Calculated properties

Sr10As2Se7 (11-1) surface in P21/c by r2SCAN (remark: may be polar) -> surface energy γ 0.55 J m-2
YSc3C3 (yttrium scandium carbide) in P213 by HSE06 -> theoretical band-gap energy 1.16 eV
Sc4In2O9 (scandium indium oxide) in P-3c1 by r2SCAN -> ρ_calc 5.09 g/cm^3, energy above the lowest-energy combination of other phases 45 meV atom⁻¹, cohesion energy 6.23 eV atom⁻¹
Sc3Hf2N5 (scandium hafnium nitride) in R-3m by r2SCAN -> bulk modulus B 237 GPa
LiRhCdSn intermetallic in F-43m by r2SCAN -> bulk modulus B 104 GPa
Sn2TaF9 in P-3m1 by r2SCAN+rVV10 -> theoretical direct band gap 4.29 eV
silver tetraiodomercurate (110) surface in P2/m by r2SCAN+rVV10 -> surface energy γ 0.20 J m-2
Mn2CrAl in Fm-3m by r2SCAN -> ρ_calc 5.42 g/cm^3, energy above the lowest-energy combination of other phases -2 meV atom⁻¹, cohesion energy 3.56 eV atom⁻¹, density of states at the Fermi level 0.70 per eV per atom
Ta2MoS6 in P63/mcm by r2SCAN -> highest magnetic moment on any atom 0.40 μ_B, spontaneous magnetization 0.00 T, unsigned degree of spin polarisation at E_F 0.00 %, lowest energy among non-FM spin configurations, referenced to FM -10 meV per magnetic atom
magnesium polonide in F-43m by r2SCAN+rVV10 -> ρ_calc 5.33 g/cm^3, energy above the lowest-energy combination of other phases -367 meV atom⁻¹, cohesion energy 2.86 eV atom⁻¹ [experiment: MgPo (NiAs type, P63/mmc): density 6.7 g/cm³ (calculated from lattice parameters)]
Pt3CuAg2 intermetallic in P-31m by r2SCAN -> modulus of rigidity (G) 61 GPa, Young's modulus (Y) 165 GPa
NiCuZnAl intermetallic in F-43m by r2SCAN -> net magnetization 0.00 Bohr magnetons per atom
Al3CrVSiO12 in P-1, copper interstitial by r2SCAN -> volume change on inserting one Cu atom 1.2 Å³, change in total magnetic moment of the cell on adding one Cu atom 2.66 μ_B
YZrAsS in R3m by PBEsol -> E_form -1.64 eV atom⁻¹
PrNiRhAs2 (praseodymium nickel rhodium arsenide) in P4/nmm, (103) slab by r2SCAN -> surface energy γ 1.11 J m-2
BeGa2SiN4 in I-4 by r2SCAN -> net magnetization 0.00 Bohr magnetons per atom